First-principles data

| compound | space group | system | method | remark | result |
|---|---|---|---|---|---|
| tetragonal BaSr2CaSb2O | I4mm | - | r2SCAN + spin-orbit coupling | The undoped crystal's own electrons and holes change the coefficient by 10 μV/K or more up to 10¹⁸ per cm³ at 900 K, and the second set's often at heavier doping and lower temperature too. Those values hang on the gap, and on giving electrons and holes the same relaxation time. r2SCAN usually makes a gap too narrow. HSE06 gives these bands a gap of 1.27 eV | carrier concentration n = p in the undoped material at 600 K 9.8e+14 cm⁻³; carrier concentration n = p in the undoped material at 900 K 6e+16 cm⁻³ |
| monoclinic Ba3SrN2F2 | Cm | holes | r2SCAN + spin-orbit coupling | The undoped crystal's own electrons and holes change the coefficient by 10 μV/K or more up to 10¹⁸ per cm³ at 900 K, and the second set's often at heavier doping and lower temperature too. Those values hang on the gap, and on giving electrons and holes the same relaxation time. r2SCAN usually makes a gap too narrow. HSE06 gives these bands a gap of 2.14 eV; The holes are so heavy that they may hop rather than move in bands, which the calculation assumes | Seebeck coefficient S at T = 600 K and doping concentration 1e+18 cm⁻³ 865 μV K⁻¹; Seebeck coefficient S at T = 600 K and doping concentration 1e+19 cm⁻³ 666 μV K⁻¹; Seebeck coefficient S at T = 600 K and doping concentration 1e+20 cm⁻³ 468 μV K⁻¹; Seebeck coefficient S at T = 600 K and doping concentration 1e+21 cm⁻³ 269 μV K⁻¹ |
| Ba2As6O11 | P1 | - | r²SCAN | signs depend on the cell's orientation | electro-optic coefficient r23 -3.59 pm/V; electro-optic coefficient r22 -3.06 pm/V; electro-optic coefficient r42 -2.51 pm/V; electro-optic coefficient r12 -2.39 pm/V; electro-optic coefficient r32 -2.39 pm/V; electro-optic coefficient r43 -2.31 pm/V |
| monoclinic Na2P2S6 | P21/m | - | r²SCAN | - | average phonon frequency of the Na atoms 124 1/cm; average phonon frequency of the P atoms 402 1/cm; average phonon frequency of the S atoms 233 1/cm |
| hexagonal LiMg(NH3)2(BH4)3 | P63/m | - | r²SCAN | - | spontaneous polarization 0.0 μC cm⁻² |
| olivine LiInGeO4 | - | holes | HSE06 + spin-orbit coupling | - | Seebeck coefficient S at room temperature and doping concentration 1e+18 cm⁻³ 667 μV K⁻¹; Seebeck coefficient S at room temperature and doping concentration 1e+19 cm⁻³ 469 μV K⁻¹; Seebeck coefficient S at room temperature and doping concentration 1e+20 cm⁻³ 273 μV K⁻¹; Seebeck coefficient S at room temperature and doping concentration 1e+21 cm⁻³ 110 μV K⁻¹ |
| orthorhombic copper(I) dicyanamide | Cmcm | free carriers (electrons) | r2SCAN + spin-orbit coupling | - | Seebeck coefficient S at T = 900 K and doping concentration 1e+18 cm⁻³ -610 μV K⁻¹; Seebeck coefficient S at T = 900 K and doping concentration 1e+19 cm⁻³ -412 μV K⁻¹; Seebeck coefficient S at T = 900 K and doping concentration 1e+20 cm⁻³ -224 μV K⁻¹; Seebeck coefficient S at T = 900 K and doping concentration 1e+21 cm⁻³ -86 μV K⁻¹ |
| Pd2Zn | Pnma | - | r²SCAN | - | highest lattice vibrational frequency 237 1/cm; first moment of the normalized phonon density of states 144 1/cm; Debye temperature from the mean lattice vibrational frequency 277 K; largest phonon band gap 0 1/cm; zero-point vibrational energy (ZPVE) 26.8 meV per atom; mass-specific isochoric heat capacity at 298 K 0.257 J g⁻¹ K⁻¹ |
| Ba3SeS2 | Immm | - | r2SCAN and r2SCAN+rVV10 | - | ion-clamped dielectric constant 4.54; lattice contribution to the static dielectric constant 8.04; refractive index 2.13; double refraction 0.001; R (below E_g) 0.131; high-frequency polarizability α_∞ 26.2 Å³ per formula unit |
| BaAu2GeS4 | I222 | at 300 K | r2SCAN+rVV10 | - | phonon thermal conductivity (κ_ph) 1.4 W/mK; isotopically pure κ_ph 1.4 W/mK; lattice thermal conductivity of a polycrystal with 100 nm grains 1.1 W/mK; lattice thermal diffusivity (D_lat) 0.93 mm²/s; isochoric volumetric heat capacity 1.54 MJ/(m³ K); heat-capacity-weighted anharmonic linewidth (% of frequency) 3.3 |
| tetragonal Ag2CdSnTe4 | I-42m | - | r2SCAN + spin-orbit coupling | The undoped crystal's own electrons and holes change the coefficient by 10 μV/K or more up to 10¹⁹ per cm³ at 300 K, up to 10¹⁹ at 600 K and up to 10²⁰ at 900 K, and the second set's often at heavier doping and lower temperature too. Those values, of which some even have their sign reversed, hang on the gap, and on giving electrons and holes the same relaxation time. r2SCAN usually makes a gap too narrow. HSE06 gives these bands a gap of 0.38 eV | Seebeck coefficient at zero doping and 300 K with 1/τ(E) ∝ DOS(E) -46 μV K⁻¹; Seebeck coefficient at zero doping and 600 K with 1/τ(E) ∝ DOS(E) -27 μV K⁻¹; Seebeck coefficient at zero doping and 900 K with 1/τ(E) ∝ DOS(E) -23 μV K⁻¹ |
| orthorhombic YNiSn | Pnma | - | r²SCAN | - | root-mean-square displacement of Y along one axis at 298 K 0.085 Å; root-mean-square displacement of Ni along one axis at 298 K 0.095 Å; root-mean-square displacement of Sn along one axis at 298 K 0.080 Å |